First-principles data

Sc₂Ag₃Ga₂ [C2/m], Hg_Ga, 1/8 substitution
functional: DFT (LDA)
density of states within about 0.4 eV of the Fermi level: 0.576 states/eV per atom